## TiIrGe (P-62c), Pb substituting for Ge, 1 in 12
DFT (r2SCAN) results
remark: doubtful: the average over energy may be far from the value at the Fermi level itself, and can even change the other way
density of states within about 0.4 eV of the Fermi energy: 0.354 states/eV per atom